Computed values

Task: estimate the HISS result for rhombohedral Al3Ga4P7 [R3, #146].
Answer: theoretical widest band gap in the vicinity of the Fermi level 2.572 eV and theoretical energy gap between occupied and unoccupied states 2.572 eV

Task: estimate the HSE06+D3(BJ) result for the neutral point defect Va_Pt in trigonal PtHfS4 [P-3m1, #164] (cell size N_atoms = 24).
Answer: theoretical widest band gap in the vicinity of the Fermi level 1.106 eV and theoretical energy gap between occupied and unoccupied states 1.106 eV

Task: estimate the r²SCAN0 result for the point defect H_O (site 2 of 3) in monoclinic Fe2K6O5 [Cm, #8] (1 out of 10).
Answer: theoretical widest band gap in the vicinity of the Fermi level 2.419 eV, theoretical energy gap between occupied and unoccupied states 2.419 eV, M_tot per cell 1 μ_B and maximum spin magnetic moment on a single atom 3.523 μ_B

Task: estimate the DFT-HSE06 result for monoclinic Al2NP [Cm, #8].
Answer: theoretical widest band gap in the vicinity of the Fermi level 0.923 eV and theoretical energy gap between occupied and unoccupied states 0.923 eV

Task: estimate the WC result for sulvanite-type VCu3Te4.
Answer: theoretical widest band gap in the vicinity of the Fermi level 0.569 eV and theoretical energy gap between occupied and unoccupied states 0.569 eV

Task: estimate the OFR2 result for orthorhombic Al2GaIn3Sb6 [Pmm2, #25].
Answer: theoretical widest band gap in the vicinity of the Fermi level 0.351 eV and theoretical energy gap between occupied and unoccupied states 0.351 eV

Q: What does DFT-r2SCAN give for Rh substituting for Zn in spinel ZnGa2O4 [Fd-3m] (25% Rh)?
A: The theoretical widest band gap in the vicinity of the Fermi level is 1.361 eV and the theoretical energy gap between occupied and unoccupied states is 1.361 eV.

Q: What does DFT-r2SCAN give for Ga3Al3N4P2 [P-4m2]?
A: The theoretical widest band gap in the vicinity of the Fermi level is 0.783 eV and the theoretical energy gap between occupied and unoccupied states is 0.783 eV.

Task: estimate the DFT-HSE06 result for the point defect Hg_Ga (next to 3 As and 1 Se) in orthorhombic Ga5As3Se3 [Pmm2, #25] (1 out of 30) (remark: doubtful: the run may have ended in a false, metastable or unconverged electronic or spin state).
Answer: theoretical widest band gap in the vicinity of the Fermi level 1.341 eV and theoretical energy gap between occupied and unoccupied states 0.000 eV
Experiment gives undoped Ga2.5As1.5Se1.5 (alloy, sphalerite, F-43m) a band gap of 1.6 eV (conductivity and Hall vs temperature).

Task: estimate the r²SCAN+rVV10+SOC result for rhombohedral AlBiO3.
Answer: theoretical widest band gap in the vicinity of the Fermi level 3.027 eV and theoretical energy gap between occupied and unoccupied states 3.027 eV

Task: estimate the DSH result for the neutral point defect Va_O (next to 1 Fe) in orthorhombic Fe2BiScO6 [Amm2, #38] (cell size N_atoms = 30) (remark: not the ground state).
Answer: theoretical widest band gap in the vicinity of the Fermi level 3.290 eV, theoretical energy gap between occupied and unoccupied states 3.290 eV, M_tot per cell 28 μ_B and maximum spin magnetic moment on a single atom 4.213 μ_B

Task: estimate the DFT-HSE06 result for monoclinic BaGe3Se4 [Pm, #6].
Answer: theoretical widest band gap in the vicinity of the Fermi level 0.966 eV and theoretical energy gap between occupied and unoccupied states 0.966 eV

Task: estimate the MN15-L result for the point defect Ge_As (8-fold site) in tetragonal Mg4CsAs3 [P4/mmm, #123] (1 out of 12).
Answer: theoretical widest band gap in the vicinity of the Fermi level 1.323 eV and theoretical energy gap between occupied and unoccupied states 0.000 eV

Task: estimate the r²SCAN+rVV10 result for tetragonal Pb3S2Se [P4/mmm, #123].
Answer: theoretical widest band gap in the vicinity of the Fermi level 0.531 eV and theoretical energy gap between occupied and unoccupied states 0.531 eV

Q: What does r²SCAN0 give for hexagonal Al2SrP2 [P6_3/mmc, #194]?
A: The theoretical widest band gap in the vicinity of the Fermi level is 1.460 eV and the theoretical energy gap between occupied and unoccupied states is 1.460 eV.

Q: What does r²SCAN+D3(BJ)-ATM give for the point defect Nb_Sn in LiNbO3-type SnZnO3 [R3c, #161] (doped with 7.14% niobium)?
A: The theoretical widest band gap in the vicinity of the Fermi level is 2.139 eV and the theoretical energy gap between occupied and unoccupied states is 0.000 eV.
As measured, undoped SnZnO3 (R3c) has a band gap of 3.4 eV.

Task: estimate the DFT-HSE06 result for Ag4CdGe2S7 [Cc].
Answer: theoretical widest band gap in the vicinity of the Fermi level 1.857 eV and theoretical energy gap between occupied and unoccupied states 1.857 eV

Q: What does PBEsol+D3(BJ) give for the neutral point defect Va_Li in monoclinic LiNa3Cs2As2 [Pm, #6] (cell size N_atoms = 32)?
A: The theoretical widest band gap in the vicinity of the Fermi level is 0.316 eV and the theoretical energy gap between occupied and unoccupied states is 0.000 eV.

Q: What does M08-HX give for the point defect Pb_Tl (site 2 of 2) in rhombohedral SnTl2SrCl6 [R3, #146] (1 out of 8) (remark: doubtful)?
A: The theoretical widest band gap in the vicinity of the Fermi level is 3.523 eV.

Task: estimate the DFT-HSE06 result for the point defect F_O (site 4 of 5) in orthorhombic Ta2SrBaO7 [Immm, #71] (1 out of 28).
Answer: theoretical widest band gap in the vicinity of the Fermi level 3.479 eV and theoretical energy gap between occupied and unoccupied states 0.000 eV

Task: estimate the DFT-r2SCAN result for the neutral point defect Va_As (4-fold site) in trigonal CdCuLaAs2 [P3m1, #156] (cell size N_atoms = 45).
Answer: theoretical widest band gap in the vicinity of the Fermi level 0.567 eV and theoretical energy gap between occupied and unoccupied states 0.000 eV

Q: What does DFT-HSE06 give for tetragonal SnAlCuSe4 [I-4, #82]?
A: The theoretical widest band gap in the vicinity of the Fermi level is 1.776 eV and the theoretical energy gap between occupied and unoccupied states is 1.776 eV.
When SnAlCuSe4 (tetragonal) is measured, the band gap is 1.9 eV.

Q: What does DFT-HSE06 give for the neutral point defect Te_Ag in tetragonal AgRb5O2Te [P4/mmm, #123] (cell size N_atoms = 36)?
A: The theoretical widest band gap in the vicinity of the Fermi level is 1.192 eV, the theoretical energy gap between occupied and unoccupied states is 1.101 eV, the M_tot per cell is 1 μ_B and the maximum spin magnetic moment on a single atom is 0.273 μ_B.

Q: What does DFT-PBEsol give for Cl substituting for F in Rb2PbZnF6 [Fm-3m] (1 in 24)?
A: The theoretical widest band gap in the vicinity of the Fermi level is 3.528 eV and the theoretical energy gap between occupied and unoccupied states is 3.528 eV.